First-principles data

InCuTiCl₆ (No. 149) by SevenNet-l3i5 (machine-learned potential) => heat of formation -1.2 eV/atom
BaLaGe₂ (No. 63) by r2SCAN => heat of formation -0.8 eV/atom